Calculated properties

| crystal | symmetry | case | theory | remark | result |
|---|---|---|---|---|---|
| amorphous InGaZnO4 | - | O atom (of those within 4 Å) whose 1s level changes most at an O vacancy holding one H (charge -1; with two electrons trapped on metals) | LAK ΔSCF on r²SCAN geometries | not checked against measurements; a learned potential made the glass; without the cell's charged background, about 0.2 eV higher per unit of positive charge; some sites may ionize in a larger cell; some sites aren't minima in HSE06; some sites include a lasting rearrangement of the glass; most sites are probably less stable than at charge +1 | O 1s XPS binding-energy shift from the element's mean in the defect-free film (47-site average) -0.46 eV; O 1s core-level binding energy shift relative to the O average in the defect-free film (minimum over 47 sites) -1.32 eV; maximum ΔE_B(O 1s) over 47 sites, referenced to the mean for O in the defect-free film 0.90 eV; chemical shift of the O 1s binding energy with respect to its average in the defect-free film, averaged over the 4 O atoms bound to 2 Ga and 1 Zn -0.19 eV; chemical shift of the O 1s binding energy with respect to its average in the defect-free film, averaged over the 4 O atoms bound to 1 Ga and 2 Zn -0.71 eV; chemical shift of the O 1s binding energy with respect to its average in the defect-free film, averaged over the 8 O atoms bound to 2 In and 1 Ga -0.29 eV |
| β-Si3N4(0001) with 6.0 NH2 and 6.0 NH per nm² | - | O atom (in a molecule with no bond to the surface; bonded to C; accepting an H bond from N) of intact adsorbed acetic acid, coverage 0.67 per nm² | PBEsol ΔSCF on r²SCAN+rVV10 geometries | not checked against measurements | O 1s core-level shift with respect to C-bound O in gaseous AcOH -2.38 eV |
| α-quartz SiO₂ | No. 154 | Zr_Si, charge 0, atom: O with 1 Si at 1.61 Å and 1 Zr at 1.94 Å, 1.9 Å from the defect | r²SCAN ΔSCF | such values missed their lab check | O 1s core-level shift relative to the perfect crystal -1.06 eV; initial-state O 1s binding-energy shift with respect to the pristine crystal -0.40 eV; screening contribution to the O 1s binding-energy shift with respect to the pristine crystal -0.66 eV |